Simulation summary

Formula, Symmetry, System, Theory, Remark, Result
Rh2CoSn, I4/mmm, "(001) surface, ending in half a plane of CoSn over 2 Rh", r²SCAN, -, site-projected magnetic moment of the outermost Co atoms 2.27 μB; site-projected magnetic moment of the outermost Rh atoms 0.41 μB
tetragonal As4Ga2SiZn, "I-42m, No. 121", substitutional chromium on the zinc site (CrZn), r²SCAN with HSE06 band edges, -, number of unpaired spins in charge state +1 3; number of unpaired spins in charge state 0 4; number of unpaired spins in charge state -1 5
monoclinic BaBiO3, "C2/m, No. 12", "substitutional fluorine on the oxygen site (FO), Wyckoff site 8j, x = 0.04, y = 0.26, z = 0.3, optimal growth conditions for forming the defect", r²SCAN with HSE06 band edges, further charges may be stable, E_form (E_F at midgap) 0.63 eV
trigonal ordered Sn0.5Ge0.5As0.5P0.5, "P3m1, No. 156", -, r²SCAN+rVV10, -, calculated bandgap energy 0.00 eV